Computed values

DFT (r2SCAN) run on MoSiC2 in P3m1, neutral point defect v_Si (site 2 of 2), 32-atom cell finished: density of states N(E) averaged over approximately E_F ± 0.4 eV = 0.421 states/eV per atom
r2SCAN+SOC run on In2GaAl2P5 in R3m, (11-20) surface, 4.0 Å film (remark: doubtful: it includes the strain energy of another functional's geometry) finished: surface energy per unit area = 0.66 J m-2